First-principles data

formula	symmetry	functional	result
RhIr2SnB	No. 127	DFT (r2SCAN)	ρ 14.36 g/cm³; cohesive energy 6.02 eV/atom; density of states at the Fermi energy 0.356 per eV per atom
YP2	No. 14	r2SCAN+rVV10	ρ 4.25 g/cm³; energy relative to competing phases 41 meV/atom; cohesive energy 5.04 eV/atom; density of states at the Fermi energy 0.03 per eV per atom
ZrGeSi2	No. 63	DFT (r2SCAN)	ρ 4.94 g/cm³; energy relative to competing phases 168 meV/atom; cohesive energy 5.05 eV/atom; density of states at the Fermi energy 0.24 per eV per atom
ZnRh2O4 spinel	-	DFT (r2SCAN)	ρ 7.20 g/cm³; energy relative to competing phases -37 meV/atom; cohesive energy 4.53 eV/atom